Calculated properties

r2SCAN+rVV10 predicts that the band of the Si-O stretch of O bonded to Hf and Si (mixed with the bend of OH bonded to Si; 2 modes per cell) at the reacting site before the step O-H* + O-Hf(NEtMe)3* → (O)2Hf(NEtMe)2* + HNEtMe (earlier: Hf(NEtMe)4 binds at O-H and loses NEtMe as HNEtMe) on amorphous SiO2 with 4.1 OH per nm² (1.5 nm² cell) (remark: not checked against measurements; one small patch, and a learned potential made the glass) has an infrared intensity I⊥ (per cell, field perpendicular to the surface plane) of 260 km/mol. PBEsol gives the band of the antisymmetric La-O stretch of O bonded to Hf and three La (one mode per cell) at the reacting site after the step O-H* + O-HfCl3* → (O)2HfCl2* + HCl (earlier: HfCl4 binds at O-H and loses Cl as HCl) on hydroxylated h-La2O3(0001) slab carrying 10.0 OH groups per nm² (1.2 nm² per periodic cell) (remark: not checked against measurements; one of several forms of this termination; the product may have lower forms; rough, from few k-points) an integrated IR absorption intensity per cell, summed over both in-plane polarisations of 8.4 km/mol.